Simulation summary

monoclinic CsFeF3 [C2/c, no. 15] by r²SCAN+U -> lowest optical vibration at Γ in either order 46 cm⁻¹, spin-phonon shift at Γ 2 cm⁻¹